First-principles data

Q: What does HSE06+rVV10 on r2SCAN+rVV10 geometries give for one Bi atom on unsupported perfect graphene (remark: not checked against measurements)?
A: The activation energy for penetration of the sheet from the site where it lands is 14.26 eV.

Task: estimate the rev-vdW-DF2 on r2SCAN+rVV10 geometries result for one Zr atom on free-standing pristine monolayer h-BN (remark: not checked against measurements; assumes that the spin changes freely).
Answer: activation energy for penetration of the sheet from the site where it lands 4.91 eV

Q: What does RPBE on rev-vdW-DF2 geometries give for one calcium atom on an unsupported 1H-TaS₂ monolayer with a pair of sulfur vacancies stacked directly above one another in the two faces (remark: not checked against measurements; a trap on the path costs more to leave)?
A: The activation energy for penetration of the sheet from the site where it lands is 3.19 eV.

Task: estimate the rev-vdW-DF2 on r2SCAN+rVV10 geometries result for one Li atom on free-standing monolayer 1T-PtSe2 with one Pt vacancy (remark: not checked against measurements; a trap on the path costs more to leave).
Answer: penetration barrier from above, relative to the landing site 0.52 eV and penetration barrier from below, relative to the landing site 0.92 eV

Task: estimate the rev-vdW-DF2 on r2SCAN+rVV10 geometries result for one Na adatom on free-standing monolayer 1H-MoS₂ carrying a columnar O double substitution of S (remark: not checked against measurements).
Answer: activation energy for penetration of the sheet from the site where it lands 7.11 eV

Task: estimate the r2SCAN+rVV10 result for one Ta adatom on free-standing monolayer h-BN with a four-atom hole (one N and its three neighbours) whose 6 rim atoms each carry one H (remark: not checked against measurements).
Answer: activation energy for penetration of the sheet from the site where it lands 0.90 eV

Task: estimate the r2SCAN+rVV10 result for isolated Rh atom on a suspended pristine GaS monolayer (remark: not checked against measurements; may not be converged; a trap on the path costs more to leave).
Answer: activation energy for penetration of the sheet from the site where it lands 0.20 eV

Task: estimate the rev-vdW-DF2 on r2SCAN+rVV10 geometries result for one bismuth atom on an unsupported 1H-MoS₂ monolayer with a pair of sulfur vacancies stacked directly above one another in the two faces (remark: not checked against measurements).
Answer: activation energy for penetration of the sheet from the site where it lands 4.52 eV

Task: estimate the RPBE on r2SCAN+rVV10 geometries result for isolated Sn atom on a suspended pristine GaSe monolayer (remark: not checked against measurements; may not be converged; assumes that the spin changes freely).
Answer: activation energy for penetration of the sheet from the site where it lands 1.82 eV

Task: estimate the rev-vdW-DF2 on r2SCAN+rVV10 geometries result for an Ag adatom on suspended graphene with a double vacancy in which 4 of the edge carbons are substituted by O (remark: not checked against measurements).
Answer: activation energy for penetration of the sheet from the site where it lands 2.02 eV

Q: What does r2SCAN+rVV10 give for one Ga atom on free-standing graphene with a divacancy whose 4 rim atoms are replaced by N (remark: not checked against measurements; the atom falls into the opening, which then holds it; leaving the opening costs more)?
A: The activation energy for penetration of the sheet from the site where it lands is 0.00 eV.

Task: estimate the RPBE on r2SCAN+rVV10 geometries result for one Ru atom on free-standing monolayer 1H-WS2 with two neighbouring S vacancies in the upper face (remark: not checked against measurements; assumes that the spin changes freely).
Answer: penetration barrier from above, relative to the landing site 3.69 eV and penetration barrier from below, relative to the landing site 1.57 eV

Task: estimate the r2SCAN+rVV10 result for one Cu atom on free-standing monolayer 1H-MoS2 with Nb in place of one Mo (remark: not checked against measurements).
Answer: activation energy for penetration of the sheet from the site where it lands 4.81 eV

Task: estimate the HSE06+rVV10 on r2SCAN+rVV10 geometries result for one Na atom on free-standing monolayer 1T-ZrS2 with two S vacancies, one in each face and as close as they can be (remark: not checked against measurements; the empty opening is metastable).
Answer: activation energy for penetration of the sheet from the site where it lands 1.97 eV

Q: What does RPBE on r2SCAN+rVV10 geometries give for a single Sr atom on freestanding graphene containing a 21.8° tilt grain boundary composed of 5-7 rings (remark: not checked against measurements)?
A: The activation energy for penetration of the sheet from the site where it lands is 10.75 eV.

Q: What does r2SCAN+rVV10 give for a lone copper (Cu) atom on free-standing pristine monolayer h-BN, lattice stretched 2% in both in-plane directions (remark: not checked against measurements)?
A: The activation energy for penetration of the sheet from the site where it lands is 6.14 eV.